Computed values

bilayer with MoSSe on top of PdSe2
functional: r2SCAN+rVV10
interface binding energy: 16.1 meV/Å²
interlayer distance: 3.38 Å
interfacial dipole: -0.0320 eV

CdPSe3 on GeI2
functional: r2SCAN+rVV10
interface binding energy: 11.1 meV/Å²
interlayer distance: 3.69 Å
interfacial dipole: 0.0194 eV

PbFI on phosphorene
functional: r2SCAN+rVV10
interface binding energy: 13.2 meV/Å²
interlayer distance: 3.64 Å
interfacial dipole: -0.138 eV

bilayer with Mo0.75W0.25Se2 on top of PtSe2
functional: r2SCAN+rVV10
interface binding energy: 15.9 meV/Å²
interlayer distance: 3.50 Å
interfacial dipole: -0.0470 eV